AuAs3 [P4/mmm] was studied in GGA-PBE (remark: doubtful), where its D(E) averaged from about 0.2 eV below to about 0.2 eV above E_F equals 0.433 states/eV per atom and its mean Fermi velocity ⟨v_F⟩ equals 11.11 10⁵ m/s.
Ti3Ta2Ru4Cu [P4mm] was studied in GGA-PBE, where its D(E) averaged from about 0.2 eV below to about 0.2 eV above E_F equals 0.469 states/eV per atom.